## monoclinic Ag2ZnSiO4 (Pc), Rh-for-Zn substitution, 1 in 4
r2SCAN results
substitutional energy: 3.88 eV

## monoclinic InGa5PAs5 (P2), Cd-for-Ga substitution (site 2 of 3), 1 in 10
vdW-DF-C09 results
remark: doubtful: it includes the strain energy of another functional's geometry
substitutional energy: 1.09 eV

## Hf2TaSSe5, Bi-for-Ta substitution in a sheet, 1 in 5
PET-OMat-S (machine-learned potential) results
substitutional energy: 1.56 eV

## L12 Pt3Sn (Pm-3m), Ge-for-Pt substitution, 1 in 24
r2SCAN results
substitutional energy: 1.78 eV

## BeCd4Te5 (I-4), Tl substituting for Cd, 1 in 12
r2SCAN+rVV10 results
remark: doubtful: it includes the strain energy of another functional's geometry
substitutional energy: 1.31 eV

## rhombohedral ScIr2Ga4 (R-3m), Zn-for-Ga substitution (10-fold site), 1 in 16
HSE06 results
substitutional energy: 0.54 eV

## cubic RuCoGaGe (F-43m), Si-for-Ga substitution, 1 in 8
AM05 results
remark: doubtful: it includes the strain energy of another functional's geometry
substitutional energy: -0.35 eV

## tetragonal ErCoIn5 (P4/mmm), Cu-for-Co substitution, 1 in 4
r2SCAN results
remark: doubtful: it includes the strain energy of another functional's geometry
substitutional energy: 0.08 eV